Computed values

When O on N's site next to a vacancy of B in h-BN in P63/mmc (at the measured lattice, charge 0, spin 1, about C2v symmetry, nucleus: B with 3 N at 1.44 to 1.45 Å, 3.7 Å from the atom with the most spin, mean of 2 alike, the higher in isotropic coupling's size of 2 such) is calculated with hybrid DFT (HSE06) (remark: in a test radical the isotropic part was over 25% off the all-electron value), the A(¹¹B) principal value (smallest in magnitude) is 3.72 MHz, the ¹¹B principal hyperfine component A$_{2}$ (intermediate in magnitude) is 3.99 MHz, the principal ¹¹B hyperfine coupling constant with the largest absolute value is 6.08 MHz and the core spin-polarisation contribution to the ¹¹B Fermi contact term is -0.31 MHz.